Calculated properties

Crystal & System & Functional & Remark & Result \\
\hline
wurtzite GaN & H$_{i}$–In$_{Ga}$ pair, charge -1, atom: N with 3 Ga at 1.89 to 1.95 Å and 1 In at 2.14 Å, 2.1 Å from the defect & r2SCAN ΔSCF & such values missed their lab check & N 1s BE shift vs. pristine crystal -1.01 eV; initial-state contribution to the N 1s core-level shift relative to the perfect crystal -0.96 eV; final-state relaxation contribution to the N 1s BE shift from the perfect-lattice value -0.05 eV \\
Si$_3$N$_4$/GaN stack with interfaces on the polar GaN faces & N atom (bonded to 2 Si at 1.63 to 1.65 Å with an angle of 117°; 2.7 Å from the defect's centre; 3.5 Å into the amorphous Si3N4 from the interface at the Ga face (0001) of GaN) at an N vacancy (charge -1; 5.1 Å into the amorphous Si3N4 from the interface at the Ga face (0001) of GaN) in a stack & HSE06 ΔSCF & atoms' shifts narrowly missed their lab check; one small model of the interface; includes a wider rearrangement of the stack; atoms move off their sites; a lower structure may be missing; includes this model's interface dipole & N 1s binding energy shift referenced to the average in the interior of defect-free GaN -2.02 eV \\